Computed values

r²SCAN+rVV10 predicts that the reaction Mo(cht)(CO)3 → Mo(cht)(CO)2* + CO (Mo(cht)(CO)3 = tricarbonyl(cycloheptatriene)molybdenum) on amorphous HfO2 with 6.7 OH per nm² (1.19 nm² cell) (remark: one patch of a glass that a learned potential made) has a bond distance of the new Mo-O bond in the final state of 2.24 Å. transition-state theory on optB88-vdW//r²SCAN+rVV10 predicts that the reaction Ru(EtCp)(NC4H4) → C11H12NRu* + H* (by C-H scission, on the surface's metal atoms; Ru(EtCp)(NC4H4) = (ethylcyclopentadienyl)(pyrrolyl)ruthenium) at a full inhibitor layer of aniline (bound by aniline → C6H6N* + ½ H2; 4.5 per nm²), less one molecule per cell, on TiN (100), bare (supercell area 1.78 nm², p_gas = 10 Pa) (remark: not checked against measurements; other bonds change too; with estimated vibrations) has a log10(k_−1/s⁻¹) for the reverse step at 250 °C of 10.8. transition-state theory on optB88-vdW//r²SCAN+rVV10 gives the reaction O-H* + Ru(EtCp)2 → O-Ru(EtCp)* + EtCpH (Ru(EtCp)2 = bis(ethylcyclopentadienyl)ruthenium) at a full inhibitor layer of (3-aminopropyl)triethoxysilane (bound by APTES + H* → SiC7H18NO2* + C2H6O; 0.7 per nm²) on methylated amorphous SiO2 (a model of SiOCH), with 2.8 Si-CH3 and 1.4 OH per nm² (1.45 nm² cell, gas at 10 Pa) (remark: not checked against measurements; one patch of a glass that a learned potential made; the slab may have a lower form; with estimated vibrations) a base-10 logarithm of the unimolecular rate constant from the adsorbed state in s⁻¹ at 250 °C of -10.7. transition-state theory on optB88-vdW//r²SCAN+rVV10 gives the reaction [C2H5S]* + Ru(EtCp)2 → EtCp* + [C2H5S]Ru(EtCp) (Ru(EtCp)2 = bis(ethylcyclopentadienyl)ruthenium) at a full inhibitor layer of ethanethiol (bound by EtSH → C2H5S* + ½ H2; 6.1 per nm²) on clean Cu(111) (supercell area 1.48 nm², p_gas = 10 Pa) (remark: not checked against measurements; a higher saddle may lie on the way; a surface atom is drawn up, over an unknown barrier; an inhibitor lifts off the surface, over an unknown barrier; from a constrained structure, not a true saddle; with estimated vibrations) a log10 of the net rate per site in s⁻¹ at 150 °C, ignoring competing reactions of -38.8, a log10 of the net rate per site in s⁻¹ at 250 °C, ignoring competing reactions of -30.7 and a log10 of the net rate per site in s⁻¹ at 350 °C, ignoring competing reactions of -25.3. transition-state theory on r²SCAN+rVV10 gives Mo(CO)6 adsorbed on a full inhibitor layer of trimethoxy(phenyl)silane (bound by SiPh(OMe)3 → SiC9H13O3* + ½ H2; 1.3 per nm²), less one molecule per cell, on bare W(110) (1.48 nm² cell, gas at 10 Pa) (remark: not checked against measurements; the adsorbed molecule has taken so much charge that it has all but reacted; with estimated vibrations) a log10 of the equilibrium site occupancy (fraction of sites) by the intact molecule at 250 °C, neglecting reactions of 0.0. transition-state theory on rev-vdW-DF2//r²SCAN+rVV10 gives the reaction [C4H10O3P]* + Ru(tmm)(CO)3 → [C4H10O3P]Ru(tmm)(CO)2* + CO (Ru(tmm)(CO)3 = tricarbonyl(trimethylenemethane)ruthenium) at a full inhibitor layer of butylphosphonic acid (bound by BuPO3H2 + OH* → PC4H10O3* + H2O; 4.7 per nm²) on a-Ta2O5 (4.7 OH/nm²) (supercell area 1.27 nm², p_gas = 10 Pa) (remark: not checked against measurements; a higher saddle may lie on the way; from a constrained structure, not a true saddle; one patch of a glass that a learned potential made; the slab has a lower form; with estimated vibrations) an Arrhenius activation energy for reaction from the adsorbed state (250 °C) of 2.92 eV, a base-10 logarithm of the unimolecular rate constant from the adsorbed state in s⁻¹ at 250 °C of -15.4, a log10(k_−1/s⁻¹) for the reverse step at 250 °C of 10.0 and a log10 of the reactive sticking probability at 250 °C of -29.8. optB88-vdW//r²SCAN+rVV10 gives bis(ethylcyclopentadienyl)ruthenium adsorbed on a full inhibitor layer of pyridine (bound by pyridine → C5H4N* + H*; 2.0 per nm²) on amorphous MoO3 with 4.1 OH per nm² (a model of molybdenum's native oxide) (1.46 nm² cell) (remark: not checked against measurements; a structure isn't fully relaxed; one patch of a glass that a learned potential made) an energy change on adsorption of the intact molecule (negative if bound) of -1.34 eV. transition-state theory on optB88-vdW//r²SCAN+rVV10 predicts that the reaction MoOCl4 → MoOCl3* + Cl* on (0001) surface of ruthenium with all fcc hollow sites occupied by hydrogen atoms (supercell area 1.01 nm², p_gas = 10 Pa) (remark: r2SCAN+rVV10 missed its lab check on sticking probabilities; another reaction may be faster; crowded by its periodic images; the adsorbed molecule is an ion; the saddle may be that of another motion) has an Arrhenius activation energy for reaction from the adsorbed state (250 °C) of 0.84 eV, a base-10 logarithm of the unimolecular rate constant from the adsorbed state in s⁻¹ at 250 °C of 4.5 and a log10 of the forward turnover frequency in s⁻¹ at 250 °C, neglecting the reverse reaction of 0.7. transition-state theory on HSE06-D3(BJ)//r²SCAN+rVV10 predicts that the reaction Ge-H* + Ru(tmm)(CO)3 → Ge-Ru(CO)3(tmm·H)* (Ru(tmm)(CO)3 = tricarbonyl(trimethylenemethane)ruthenium) at a full inhibitor layer of (dimethylamino)trimethylsilane (bound by SiMe3(NMe2) + H* → SiC3H9* + C2H7N; 3.3 per nm²), less one molecule per cell, on Si0.5Ge0.5(100), with OH on each dimer's Si and H on its Ge, on alternate sides of the row (1.22 nm² cell, gas at 10 Pa) (remark: not checked against measurements; from a constrained structure, not a true saddle; one random arrangement of the alloy; with estimated vibrations) has a base-10 logarithm of the unimolecular rate constant from the adsorbed state in s⁻¹ at 250 °C of 1.1. transition-state theory on rev-vdW-DF2//r²SCAN+rVV10 gives the reaction HfCpCl3 → C5H4Cl3Hf* + H* (by C-H scission, on the surface's metal atoms; HfCpCl3 = trichloro(cyclopentadienyl)hafnium) on bare TaN(100), cubic phase, distorted (supercell area 1.54 nm², p_gas = 10 Pa) (remark: this method missed its lab check on sticking probabilities; a structure isn't fully relaxed; its electronic state is in doubt; the ideal slab's distortion is peculiar to this cell; with estimated vibrations) a log10(k_−1/s⁻¹) for the reverse step at 250 °C of -1.2 and a log10 of the reactive sticking probability at 250 °C of 0.0. optB88-vdW//r²SCAN+rVV10 gives the reaction Ru(PhEt)(Et-chd) → Ru(PhEt)* + Et-chd (Ru(PhEt)(Et-chd) = (1-ethyl-1,4-cyclohexadiene)(ethylbenzene)ruthenium) on bare a-Al2O3 (1.11 nm² of surface per supercell) (remark: r2SCAN+rVV10 missed its lab check on barriers; a higher saddle may lie on the way; a lower path may exist; crowded by its periodic images; includes a rearrangement of the surface; one patch of a glass that a learned potential made; the saddle may be that of another motion) an Ea from the adsorbed state of 1.82 eV. RPBE//r²SCAN+rVV10 gives the reaction HfCp2Me2 → C12H15Hf* + H* (by C-H scission; HfCp2Me2 = bis(cyclopentadienyl)dimethylhafnium) on clean Mo(110) (1.12 nm² of surface per supercell) (remark: r2SCAN+rVV10 missed its lab check on barriers; a lower path may exist; other bonds change too; the saddle may be that of another motion) a ΔETS (vs. separated reactants) of 0.81 eV. transition-state theory on HSE06-D3(BJ)//r²SCAN+rVV10 predicts that the reaction Ru(tmm)(CO)3 → C7H5O3Ru* + H* (by C-H scission, and then H2O leaves to the gas; Ru(tmm)(CO)3 = tricarbonyl(trimethylenemethane)ruthenium) at a full inhibitor layer of butylphosphonic acid (bound by BuPO3H2 → PC4H10O3* + H*; 2.8 per nm²), less one molecule per cell, on wurtzite CoO(0001) with 5.7 bridging OH per nm² (a model of cobalt's native oxide) (1.40 nm² cell, gas at 10 Pa) (remark: not checked against measurements; from a constrained structure, not a true saddle; the highest top is that of the by-product's leaving; the true top may be higher; with estimated vibrations) has a log10 of the net rate per site in s⁻¹ at 150 °C, ignoring competing reactions of -12.1, a log10 of the net rate per site in s⁻¹ at 250 °C, ignoring competing reactions of -10.0 and a log10 of the net rate per site in s⁻¹ at 350 °C, ignoring competing reactions of -8.5. rev-vdW-DF2//r²SCAN+rVV10 predicts that bis(cyclopentadienyl)ruthenium adsorbed on β-Si3N4(0001) with a mixed termination of Si-H at 6.0 nm⁻² and NH at 6.0 nm⁻² (1.50 nm² of surface per supercell) (remark: not checked against measurements) has an energy change on adsorption of the intact molecule (negative if bound) of -0.55 eV.